Computed values

NH$_2$/NH-terminated a-Si$_3$N$_4$ (4.3 NH$_2$ nm⁻², 4.3 NH nm⁻²), etch step (*N)2(*NH)Si(NH2) + HCl(g) → (*N)2SiCl(NH2)···*NH2 (HCl adding across the Si-N back bond (to *NH)), at the Si (initially N 1.71/1.71/1.81/1.85 Å), 1.16 nm² cell area by HSE06-D3(BJ)//r²SCAN+rVV10 (remark: one patch of a glass that a learned potential made; one site of one small amorphous model; the surface is metastable, as it has a lower form) => theoretical gap of the thin slab with its surface states (before the step) 4.34 eV, highest occupied level of the slab (before the step, relative to vacuum) -5.17 eV, lowest unoccupied level of the slab (before the step, relative to vacuum) -0.83 eV
amorphous SiO$_2$ surface with 4.1 OH groups per square nanometer, reaction O-H* + O-Al(NMe2)2* → (O)2Al(NMe2)* + HNMe2 (later ligand exchange; following O-H* + Al(NMe2)3 → O-Al(NMe2)2* + HNMe2; the grafted Al is bonded to one O and one OH of the surface), 1.45 nm² supercell by HSE06-D3(BJ)//r²SCAN+rVV10 (remark: one patch of a glass that a learned potential made) => theoretical gap of the thin slab with its surface states (before the step) 4.40 eV, highest occupied level of the slab (before the step, relative to vacuum) -5.75 eV, lowest unoccupied level of the slab (before the step, relative to vacuum) -1.35 eV, theoretical gap of the thin slab with its surface states (at the transition state) 6.13 eV
AlN(10$\bar{1}$0) slab whose top Al atoms each carry one OH and whose top N atoms each carry one H, reaction O-H* + TiCl4 → O-TiCl3* + HCl (first ligand exchange), 0.93 nm² supercell by r²SCAN+rVV10 => theoretical gap of the thin slab with its surface states (before the step) 5.09 eV